First-principles data

## baddeleyite (zirconium(IV) oxide), (010) in-plane biaxial strain of +1.6%
DFT (PBEsol) results
remark: doubtful
hole effective mass (harmonic mean over directions): 2.607 m_e

## Sn₈HgAu (No. 21), +1.6% strain along the [100] axis, no transverse cell relaxation
DFT (PBE) results
mean NN distance: 2.941 Å
shortest bond length from Hg to its first coordination sphere: 3.026 Å
first-shell Hg bond distance (max.): 3.119 Å

## CdAg₂SiSe₄ (No. 39)
MACE-MPA-0 (machine-learned potential) results
compression modulus: 43 GPa

## TmCo9In2 (P63/mmc)
DFT (PBE) results
mean atomic volume: 13.8 Å3/atom

## Sn₃Zr₃N₈ (No. 166)
PET-OMat-S (machine-learned potential) results
mean atomic volume: 13.8 Å3/atom

## cubic strontium difluoride (No. 225)
DFT-LDA results
softest optical mode frequency at q = 0 (negative if unstable): 238.6 cm^-1

## Au2InSn2Sb (P-4m2)
DFT (PBE) results
mean atomic volume: 26.1 Å3/atom

## Al₃YO₆ (No. 146)
HSE06@PBE results
computed direct band gap: 6.711 eV

## Ge2BiSb3Te8 (Pm), +4.5% shear strain between [100] and [010]
MACE-MPA-0 (machine-learned potential) results
strain energy: 2.739 meV/atom
shearing stress (τ): 0.622 GPa

## hcp titanium, (0001) in-plane biaxial strain of +1.5%
MEAM (force field) results
remark: without LO-TO splitting
ω_max(Γ): 255 cm^-1

## germanium(II) selenide (GeSe) (No. 186)
LDA (VWN) results
remark: doubtful: it includes the strain energy of another functional's geometry
ΔE (vs. R3m phase): 180.2 meV/atom

## NiHfGe (No. 216)
DFT (PBEsol) results
electron effective mass: 0.62 m_e

## Hf₂Si₂Ge₃C (No. 42)
PET-OMat-S (machine-learned potential) results
remark: without LO-TO splitting
ω_max(Γ): 707 cm^-1

## CdMnSe2 (Pm)
PBE0 results
total magnetic moment per atom: 0.00 μB/atom

## CoCs₃Br₅ (No. 140), AFM, alternating (101) planes
PBEsol+U results
total magnetic moment per atom: 0.00 μB/atom

## GaCu₂ScO₄ (No. 164)
DFT (PBEsol) results
softest optical mode frequency at q = 0 (negative if unstable): 42.95 cm^-1
average ε_∞: 6.064
n_∞ (orientational average): 2.463